Q: What does DFT (PBEsol) give for CdGeO7SiSn in #1 (-1.2% axial strain in the [010] direction)?
A: The mean electron mass is 0.30 m_e.

Task: estimate the DFT-LDA result for ordered ZnS0.6Se0.4 in #8.
Answer: mean electron mass 0.14 m_e

Q: What does r2SCAN meta-GGA give for ordered In0.4Ga0.2Al0.4P in #160 (+1% (10-10) biaxial strain) (remark: doubtful)?
A: The mean electron mass is 0.16 m_e.

Task: estimate the r2SCAN meta-GGA result for ordered BaZr0.5Ti0.5O3 in #123 (+2% (110) biaxial strain).
Answer: mean electron mass 0.72 m_e